First-principles data

splitting of surface-bound H2O2 into 2 surface-bound OH fragments on the (110) face of molybdenum already carrying 3.6 PF3 per square nanometer, cell cross-section 1.12 nm^2
functional: RPBE//rev-vdW-DF2
remark: a lower path, on which other bonds change too, may exist; no saddle, as the path falls straight to the products; a reactant or product has no intact minimum
energy of the highest point on the proposed reaction path with respect to the isolated adsorbed products: 5.40 eV
top of the proposed energy profile, with the gas-phase reactant as the zero of energy: -0.34 eV